DFT results

triclinic CdInAlSe3Te (space group P1), +3.6% uniaxial strain along [100] by DFT-r2SCAN => distance from aluminum to the furthest atom in its first coordination sphere 2.633 angstrom, average lateral strain -1.212 %